Calculated properties

Within DFT (PBEsol), Nb4C3Hf in P63/mmc is found to have a density of states N(E) averaged over approximately E_F ± 0.4 eV of 0.568 states/eV per atom. Within DFT (PBEsol), cubic In₄FeMnO₈ in F-43m, cubic (remark: not the ground state; doubtful) is found to have a density of states N(E) averaged over approximately E_F ± 0.4 eV of 0.233 states/eV per atom and a spin polarisation near the Fermi level of -90.30 %. trigonal ordered W₀.₇₅Mo₀.₂₅B₂ in P3m1, trigonal (+1.6% uniaxial deformation along [0001], cell otherwise fixed) was studied in DFT (PBE), where its density of states N(E) averaged over approximately E_F ± 0.4 eV equals 0.302 states/eV per atom, its strain energy equals 4.798 meV per atom and its axial stress under uniaxial loading (tensile positive) equals 10.29 GPa. Within DFT (r2SCAN), tetragonal AgInO in P4₂22, tetragonal is found to have a density of states N(E) averaged over approximately E_F ± 0.4 eV of 0.250 states/eV per atom. orthorhombic InB₆As₇ in Fmm2, orthorhombic was studied in PBE+D3(BJ), where its density of states N(E) averaged over approximately E_F ± 0.4 eV equals 0.091 states/eV per atom. monoclinic ordered Ta₀.₂₅Nb₀.₇₅S₂ in P2/m, monoclinic was studied in DFT (r2SCAN), where its density of states N(E) averaged over approximately E_F ± 0.4 eV equals 0.533 states/eV per atom. orthorhombic SnHfMg₁₄ in Amm2, orthorhombic was studied in MS2, where its density of states N(E) averaged over approximately E_F ± 0.4 eV equals 0.471 states/eV per atom. Within DFT (PBEsol), orthorhombic GaIn₂ in Cmmm, orthorhombic is found to have a density of states N(E) averaged over approximately E_F ± 0.4 eV of 0.423 states/eV per atom and a relative energy E_rel (reference: Fmmm ordering) of 11.45 meV per atom.